bare Co(0001), surface Co atom (bonded to 9 Co, and to N of the adsorbate; 0.1 Å above the adsorbate-free surface's top heavy atom) beside the adsorbed product of the step NH3 → NH2* + H* (NH3 dissociates at a bond to H), coverage 1.19 per nm²
functional: r²SCAN ΔSCF on r²SCAN+rVV10 geometries
remark: the product may have lower forms; about the mean of a spin-split line
ΔBE(Co 2p3/2) vs. the substrate peak: 0.03 eV
initial-state term of ΔEB(Co 2p3/2) relative to the substrate line: -0.02 eV
final-state (screening) contribution to the Co 2p3/2 binding energy shift from the substrate line: 0.05 eV